* MgNb₃ in Pm3̄m, No. 221: PET-OMAD-S (machine-learned potential) energy relative to the Pm3̄n phase 21.22 meV per atom